Calculated properties

[GGA-PBEsol] Co₃NiCu₄ (Fmm2): V/N = 10.9 Å³/atom